First-principles data

tantalum in Fm-3m, #225 was studied in optB88-vdW (remark: doubtful: it includes the strain energy of another functional's geometry), where its ΔE relative to Cccm equals 144.6 meV/atom.